Simulation summary

HfSHBr (R3m) by r2SCAN+D3(BJ) → theoretical E_gap 2.6 eV
TaWCo₄ (P6₃mc) by EAM (force field) → lowest optical phonon frequency at Γ (imaginary shown as negative) 56.45 1/cm
MgZr₆N (P-1), Hf dopant on a Zr site (14-fold site), 1 out of 18 by GGA-PBEsol → substitutional energy 0.1 eV
ZnCd₂Hg₂Se₂Te₃ (Cm) by r²SCAN → volume per atom 31 Å³/atom